Calculated properties

[r2SCAN] Pt4PuGe12 [Im-3]: formation enthalpy = -0.35 eV atom⁻¹
[r2SCAN] WK4Cs2O6 [P-3m1]: formation enthalpy = -1.77 eV atom⁻¹
[r2SCAN+rVV10] Rb2Hg3Sn2F12 [C2/m]: formation enthalpy = -2.45 eV atom⁻¹
[r2SCAN] hexagonal Y3Ge5 [P-62c]: formation enthalpy = -0.77 eV atom⁻¹
[r2SCAN+rVV10] Cs2S2 [Immm]: formation enthalpy = -1.15 eV atom⁻¹
[HSE06] layered perovskite TiLaNaO4: formation enthalpy = -3.09 eV atom⁻¹
[r2SCAN] NaBC4O8 [Cmcm]: formation enthalpy = -1.52 eV atom⁻¹
[r2SCAN] NaCsO [P2_1/c]: formation enthalpy = -1.20 eV atom⁻¹
[r2SCAN] PbAgCs2Cl5 [Ima2]: formation enthalpy = -1.62 eV atom⁻¹
[r2SCAN+rVV10] Rb2CaH4 [I4/mmm]: formation enthalpy = -0.45 eV atom⁻¹
[HSE06+D3] SnICl [P2_1/c]: formation enthalpy = -0.83 eV atom⁻¹
[HSE06] tetragonal TaAgO3: formation enthalpy = -2.09 eV atom⁻¹
[PBEsol] CdHg2Sr [Fm-3m]: formation enthalpy = -0.42 eV atom⁻¹
[r2SCAN+rVV10] ZrNa2S3 [C2/m]: formation enthalpy = -1.72 eV atom⁻¹
[r2SCAN] AgPdMg2 [Fm-3m]: formation enthalpy = -0.46 eV atom⁻¹
[HSE06+D3] Sb2Te2Se [R3m]: formation enthalpy = -0.16 eV atom⁻¹